Relaxed structures from a DFT study of atomic Cl adsorbed on Si-terminated Mo3Si(110) precovered with 14.8 Si per nm²

They can include metastable forms and reference structures, such as a clean host or a free molecule. Learned potentials proposed many of the starting structures, and made any amorphous part.

A slab (ClMo48Si44), relaxed in rev-vdW-DF2 with the first 32 atoms held:
93
Lattice="11.9807 0 0 -3.9936 11.2955 0 0 0 25" pbc="T T F"
Si 5.99 0 6
Si 9.984 1.412 6
Si 1.997 2.824 6
Si 5.99 4.236 6
Si -1.997 5.648 6
Si 1.997 7.06 6
Si 5.99 8.472 6
Si -1.997 9.884 6
Mo 0.499 0.706 6.865
Mo 3.494 0.706 6.865
Mo -0.499 3.53 6.865
Mo 8.486 3.53 6.865
Mo 4.493 6.354 6.865
Mo 7.488 6.354 6.865
Mo 0.499 9.178 6.865
Mo 3.494 9.178 6.865
Mo 7.987 0.706 7.729
Mo 5.99 2.118 7.729
Mo 3.994 3.53 7.729
Mo 1.997 4.942 7.729
Mo 0 6.354 7.729
Mo -1.997 7.766 7.729
Mo 7.987 9.178 7.729
Mo 5.99 10.589 7.729
Mo 1.498 2.118 8.594
Mo 10.483 2.118 8.594
Mo 6.489 4.942 8.594
Mo 9.485 4.942 8.594
Mo 2.496 7.766 8.594
Mo 5.491 7.766 8.594
Mo -1.498 10.589 8.594
Mo 1.498 10.589 8.594
Si -0.004 0.009 9.437
Si 0.002 4.236 9.432
Si 4.01 5.648 9.443
Si 0 8.488 9.431
Si 3.992 9.884 9.445
Si 3.998 1.399 9.457
Si 7.987 2.823 9.47
Si 7.976 7.054 9.467
Mo 9.431 0.665 10.304
Mo 6.507 0.754 10.337
Mo 5.465 3.473 10.304
Mo 2.534 3.57 10.33
Mo 1.483 6.298 10.325
Mo -1.478 6.408 10.304
Mo -2.542 9.114 10.317
Mo 6.533 9.223 10.292
Mo 2.002 0.709 11.104
Mo 0.029 2.121 11.149
Mo 9.999 3.533 11.136
Mo 3.983 7.766 11.138
Mo 1.997 9.165 11.116
Mo 8.005 4.943 11.16
Mo 6.005 6.362 11.199
Mo 0.009 10.587 11.238
Mo 0.366 4.814 12.108
Mo 3.625 5.094 12.125
Mo -0.37 7.853 12.082
Mo 4.367 10.461 12.14
Mo 7.572 10.712 12.117
Mo 4.368 2.033 12.207
Mo 7.606 2.189 12.241
Mo 8.429 7.673 12.307
Si 9.999 1.305 12.674
Si 6.006 4.119 12.685
Si -1.958 5.745 12.733
Si 5.991 8.615 12.655
Si -2.115 9.807 12.693
Si 6.074 0.117 12.792
Si 2.064 3.017 12.788
Si 1.954 6.902 12.788
Si 3.146 0.349 13.644
Si 0.884 1.077 13.601
Si 2.897 8.951 13.627
Si -1.106 3.372 13.697
Si 5.017 6.615 13.739
Si 0.583 9.64 13.748
Si 7.34 5.971 13.846
Si 8.524 3.905 13.88
Si 4.326 3.765 14.3
Si -0.032 6.269 14.262
Si 8.534 0.463 14.396
Si -1.454 8.236 14.427
Si 7.497 9.37 14.399
Si 5.314 1.589 14.67
Si 0.932 4.066 14.734
Si 3.058 5.725 14.796
Si 4.917 9.365 14.783
Si 11.027 0.373 14.875
Si 7.46 2.308 15.273
Si 8.477 7.481 15.336
Cl 4.327 0.939 16.463

A slab (ClMo48Si44), relaxed in rev-vdW-DF2 with the first 32 atoms held:
93
Lattice="11.9807 0 0 -3.9936 11.2955 0 0 0 25" pbc="T T F"
Si 5.99 0 6
Si 9.984 1.412 6
Si 1.997 2.824 6
Si 5.99 4.236 6
Si -1.997 5.648 6
Si 1.997 7.06 6
Si 5.99 8.472 6
Si -1.997 9.884 6
Mo 0.499 0.706 6.865
Mo 3.494 0.706 6.865
Mo -0.499 3.53 6.865
Mo 8.486 3.53 6.865
Mo 4.493 6.354 6.865
Mo 7.488 6.354 6.865
Mo 0.499 9.178 6.865
Mo 3.494 9.178 6.865
Mo 7.987 0.706 7.729
Mo 5.99 2.118 7.729
Mo 3.994 3.53 7.729
Mo 1.997 4.942 7.729
Mo 0 6.354 7.729
Mo -1.997 7.766 7.729
Mo 7.987 9.178 7.729
Mo 5.99 10.589 7.729
Mo 1.498 2.118 8.594
Mo 10.483 2.118 8.594
Mo 6.489 4.942 8.594
Mo 9.485 4.942 8.594
Mo 2.496 7.766 8.594
Mo 5.491 7.766 8.594
Mo -1.498 10.589 8.594
Mo 1.498 10.589 8.594
Si 7.989 2.827 9.432
Si -0.009 4.246 9.426
Si 3.992 5.646 9.44
Si 3.997 9.883 9.435
Si 7.991 11.278 9.423
Si 4.006 1.406 9.469
Si 7.995 7.062 9.459
Si 0.008 8.484 9.455
Mo 9.462 0.644 10.308
Mo 6.528 0.77 10.334
Mo 5.459 3.489 10.322
Mo 2.544 3.58 10.32
Mo 1.463 6.28 10.328
Mo -1.475 6.413 10.316
Mo -2.532 9.115 10.338
Mo 6.554 9.221 10.33
Mo 1.981 0.727 11.098
Mo -0.013 2.112 11.056
Mo 5.985 6.383 11.117
Mo 3.971 7.773 11.129
Mo 1.992 9.194 11.146
Mo 9.963 3.519 11.186
Mo 7.968 4.96 11.169
Mo -0.019 10.594 11.238
Mo 7.609 2.272 12.129
Mo 0.336 4.74 12.13
Mo 4.374 10.457 12.113
Mo 4.399 2.043 12.233
Mo 3.629 5.063 12.168
Mo -0.36 7.839 12.159
Mo 7.584 10.743 12.172
Mo 8.463 7.685 12.345
Si 6.073 0.164 12.738
Si 9.941 1.311 12.706
Si 1.969 2.886 12.671
Si -1.98 5.705 12.721
Si 1.932 6.854 12.729
Si 5.977 8.556 12.688
Si -2.058 9.851 12.712
Si 5.982 4.134 12.754
Si 1.21 0.815 13.684
Si 5.255 6.407 13.68
Si 3.075 8.802 13.67
Si 0.777 9.513 13.732
Si 10.662 3.381 13.795
Si 3.556 0.285 13.888
Si 7.611 5.832 13.873
Si 8.088 0.648 14.26
Si -0.033 6.221 14.309
Si 3.44 3.761 14.39
Si -1.535 8.214 14.423
Si 7.275 9.538 14.459
Si 6.916 2.648 14.637
Si 0.86 3.968 14.682
Si 11.088 0.707 14.772
Si 3.147 6.23 14.752
Si 4.839 9.768 14.876
Si 8.747 4.088 15.065
Si 4.68 1.966 15.191
Si 8.357 7.645 15.318
Cl 9.266 4.502 17.047

A slab (ClMo48Si44), relaxed in rev-vdW-DF2 with the first 32 atoms held:
93
Lattice="11.9807 0 0 -3.9936 11.2955 0 0 0 25" pbc="T T F"
Si 5.99 0 6
Si 9.984 1.412 6
Si 1.997 2.824 6
Si 5.99 4.236 6
Si -1.997 5.648 6
Si 1.997 7.06 6
Si 5.99 8.472 6
Si -1.997 9.884 6
Mo 0.499 0.706 6.865
Mo 3.494 0.706 6.865
Mo -0.499 3.53 6.865
Mo 8.486 3.53 6.865
Mo 4.493 6.354 6.865
Mo 7.488 6.354 6.865
Mo 0.499 9.178 6.865
Mo 3.494 9.178 6.865
Mo 7.987 0.706 7.729
Mo 5.99 2.118 7.729
Mo 3.994 3.53 7.729
Mo 1.997 4.942 7.729
Mo 0 6.354 7.729
Mo -1.997 7.766 7.729
Mo 7.987 9.178 7.729
Mo 5.99 10.589 7.729
Mo 1.498 2.118 8.594
Mo 10.483 2.118 8.594
Mo 6.489 4.942 8.594
Mo 9.485 4.942 8.594
Mo 2.496 7.766 8.594
Mo 5.491 7.766 8.594
Mo -1.498 10.589 8.594
Mo 1.498 10.589 8.594
Si 3.998 1.392 9.432
Si 7.987 2.815 9.449
Si -0.011 4.238 9.437
Si 3.983 5.65 9.434
Si 7.99 7.056 9.439
Si 3.994 9.877 9.447
Si -3.991 11.294 9.447
Si 0.004 8.487 9.454
Mo 9.447 0.658 10.302
Mo 6.547 0.772 10.348
Mo 5.46 3.47 10.302
Mo 2.497 3.584 10.332
Mo 1.454 6.303 10.33
Mo -1.463 6.401 10.295
Mo -2.527 9.143 10.32
Mo 6.547 9.23 10.31
Mo 2.002 0.728 11.128
Mo 0.009 2.101 11.103
Mo 7.983 4.906 11.131
Mo 5.996 6.333 11.098
Mo 2.002 9.177 11.134
Mo 9.974 3.488 11.178
Mo 3.996 7.769 11.172
Mo -0.001 10.605 11.233
Mo 4.369 2.032 12.09
Mo 3.598 5.065 12.108
Mo 8.406 7.596 12.131
Mo 4.411 10.503 12.137
Mo 0.334 4.777 12.163
Mo -0.384 7.869 12.158
Mo 7.58 10.715 12.226
Mo 7.518 2.273 12.357
Si 6.088 0.075 12.729
Si 9.962 1.33 12.669
Si 5.915 4.197 12.719
Si -2.001 5.706 12.682
Si 6.041 8.568 12.67
Si -2.104 9.767 12.741
Si 2 2.954 12.799
Si 1.92 6.893 12.753
Si 5.06 6.556 13.648
Si 3.171 8.792 13.606
Si 1.145 0.865 13.659
Si 0.837 9.46 13.692
Si 3.446 0.195 13.773
Si 10.742 3.462 13.821
Si 8.378 4.156 13.898
Si 7.384 6.34 14.175
Si -2.038 7.748 14.188
Si 3.915 3.612 14.262
Si -0.117 6.333 14.316
Si 8.399 0.684 14.409
Si 5.369 1.684 14.457
Si 7.024 9.671 14.58
Si 3.026 5.893 14.708
Si 11.028 0.793 14.809
Si 0.86 4.194 14.8
Si 4.662 9.774 15.111
Si 7.388 2.533 15.36
Si 8.201 7.953 15.708
Cl 8.341 8.089 17.782

A slab (ClMo48Si44), relaxed in rev-vdW-DF2 with the first 32 atoms held:
93
Lattice="11.9807 0 0 -3.9936 11.2955 0 0 0 25" pbc="T T F"
Si 5.99 0 6
Si 9.984 1.412 6
Si 1.997 2.824 6
Si 5.99 4.236 6
Si -1.997 5.648 6
Si 1.997 7.06 6
Si 5.99 8.472 6
Si -1.997 9.884 6
Mo 0.499 0.706 6.865
Mo 3.494 0.706 6.865
Mo -0.499 3.53 6.865
Mo 8.486 3.53 6.865
Mo 4.493 6.354 6.865
Mo 7.488 6.354 6.865
Mo 0.499 9.178 6.865
Mo 3.494 9.178 6.865
Mo 7.987 0.706 7.729
Mo 5.99 2.118 7.729
Mo 3.994 3.53 7.729
Mo 1.997 4.942 7.729
Mo 0 6.354 7.729
Mo -1.997 7.766 7.729
Mo 7.987 9.178 7.729
Mo 5.99 10.589 7.729
Mo 1.498 2.118 8.594
Mo 10.483 2.118 8.594
Mo 6.489 4.942 8.594
Mo 9.485 4.942 8.594
Mo 2.496 7.766 8.594
Mo 5.491 7.766 8.594
Mo -1.498 10.589 8.594
Mo 1.498 10.589 8.594
Si 0 0 9.442
Si 3.998 1.397 9.436
Si -0.01 4.235 9.442
Si 3.995 5.644 9.425
Si -0.007 8.493 9.444
Si 3.996 9.885 9.44
Si 7.988 2.818 9.456
Si 7.984 7.06 9.461
Mo 9.437 0.664 10.31
Mo 6.538 0.768 10.341
Mo 5.472 3.472 10.307
Mo 2.512 3.591 10.328
Mo 1.462 6.308 10.326
Mo -1.476 6.409 10.298
Mo -2.53 9.128 10.335
Mo 6.542 9.218 10.31
Mo 2.006 0.727 11.112
Mo 0.013 2.11 11.131
Mo 7.986 4.924 11.136
Mo 5.986 6.343 11.146
Mo 3.971 7.764 11.116
Mo 1.991 9.164 11.111
Mo 9.968 3.499 11.163
Mo 0.005 10.613 11.245
Mo 4.367 2.048 12.111
Mo 0.36 4.803 12.133
Mo 3.624 5.091 12.105
Mo -0.381 7.868 12.139
Mo 4.421 10.458 12.136
Mo 7.609 10.715 12.14
Mo 8.375 7.623 12.271
Mo 7.537 2.219 12.359
Si 6.099 0.042 12.718
Si 10.009 1.299 12.687
Si 5.975 4.173 12.719
Si -1.978 5.705 12.695
Si 5.969 8.534 12.672
Si -2.079 9.792 12.745
Si 2.04 2.991 12.782
Si 1.956 6.901 12.773
Si 1.033 0.98 13.628
Si 3.028 8.884 13.602
Si 3.337 0.275 13.748
Si -1.149 3.396 13.736
Si 5.2 6.431 13.747
Si 0.715 9.535 13.705
Si 8.485 4.006 13.917
Si 7.543 6.179 14.239
Si -1.891 7.775 14.225
Si 4.059 3.62 14.267
Si -0.035 6.261 14.299
Si 8.553 0.488 14.428
Si 5.47 1.617 14.433
Si 7.499 9.314 14.376
Si 3.089 5.811 14.724
Si 11.076 0.368 14.826
Si 0.921 4.076 14.761
Si 4.955 9.434 14.838
Si 7.506 2.347 15.366
Si 8.424 7.726 15.833
Cl 8.607 7.962 17.896

A slab (ClMo48Si44), relaxed in rev-vdW-DF2 with the first 32 atoms held:
93
Lattice="11.9807 0 0 -3.9936 11.2955 0 0 0 25" pbc="T T F"
Si 5.99 0 6
Si 9.984 1.412 6
Si 1.997 2.824 6
Si 5.99 4.236 6
Si -1.997 5.648 6
Si 1.997 7.06 6
Si 5.99 8.472 6
Si -1.997 9.884 6
Mo 0.499 0.706 6.865
Mo 3.494 0.706 6.865
Mo -0.499 3.53 6.865
Mo 8.486 3.53 6.865
Mo 4.493 6.354 6.865
Mo 7.488 6.354 6.865
Mo 0.499 9.178 6.865
Mo 3.494 9.178 6.865
Mo 7.987 0.706 7.729
Mo 5.99 2.118 7.729
Mo 3.994 3.53 7.729
Mo 1.997 4.942 7.729
Mo 0 6.354 7.729
Mo -1.997 7.766 7.729
Mo 7.987 9.178 7.729
Mo 5.99 10.589 7.729
Mo 1.498 2.118 8.594
Mo 10.483 2.118 8.594
Mo 6.489 4.942 8.594
Mo 9.485 4.942 8.594
Mo 2.496 7.766 8.594
Mo 5.491 7.766 8.594
Mo -1.498 10.589 8.594
Mo 1.498 10.589 8.594
Si 0.012 0.013 9.447
Si 3.987 1.404 9.439
Si 4.008 5.652 9.443
Si -0.011 8.485 9.424
Si 3.978 9.882 9.442
Si 7.986 2.826 9.466
Si 0.007 4.246 9.466
Si 7.995 7.05 9.463
Mo 9.424 0.647 10.289
Mo 6.513 0.757 10.333
Mo 5.469 3.501 10.315
Mo 2.543 3.598 10.298
Mo 1.489 6.32 10.333
Mo -1.473 6.396 10.315
Mo -2.552 9.116 10.325
Mo 6.531 9.231 10.273
Mo -0.006 2.128 11.144
Mo 9.968 3.531 11.145
Mo 3.999 7.765 11.102
Mo 2.001 9.144 11.123
Mo 2.005 0.713 11.174
Mo 7.977 4.942 11.203
Mo 6.021 6.383 11.157
Mo 0.018 10.575 11.199
Mo 4.375 1.994 12.094
Mo -0.38 7.905 12.068
Mo 7.563 10.665 12.12
Mo 7.569 2.216 12.21
Mo 0.433 4.862 12.168
Mo 3.582 5.112 12.216
Mo 4.38 10.454 12.178
Mo 8.431 7.642 12.3
Si 9.951 1.275 12.643
Si 6.005 8.576 12.61
Si 2.099 2.983 12.702
Si -2.12 9.782 12.71
Si 6.078 0.091 12.752
Si 5.875 4.113 12.757
Si -1.892 5.762 12.774
Si 1.997 6.991 12.8
Si 0.711 1.136 13.584
Si 3.057 0.392 13.722
Si -0.72 3.187 13.657
Si 8.897 3.844 13.721
Si 7.326 5.805 13.75
Si 4.999 6.523 13.695
Si 2.783 9.083 13.685
Si 0.468 9.723 13.8
Si 5.897 1.989 14.273
Si 0.168 6.507 14.266
Si 7.5 9.134 14.418
Si 8.843 0.276 14.519
Si -1.442 8.231 14.501
Si 3.647 2.436 14.708
Si 2.888 4.73 14.694
Si 4.925 8.996 14.754
Si 11.223 0.062 15.037
Si 0.584 4.459 15.226
Si 7.938 2.337 15.316
Si 8.511 7.222 15.265
Cl 3.809 5.621 16.432
